Computed values

| Compound | System | Method | Remark | C 1s ΔBE (ref. C in gas-phase hfacH, bonded to O and 2 C, bonds to non-H atoms 1.23, 1.43 and 1.54 Å) [eV] |
|---|---|---|---|---|
| amorphous SiO2 with 4.1 Si-CH3 groups/nm² | C atom (in a molecule with no bond to the surface; bonded to O and 2 C; one of 2 alike) of intact adsorbed hexafluoroacetylacetone (enol), surface concentration Γ = 0.69 nm⁻² | HSE06 ΔSCF on r2SCAN+rVV10 geometries | not checked against measurements; one small patch, and a learned potential made the glass; at best metastable, as a reacted form is lower | -1.37 |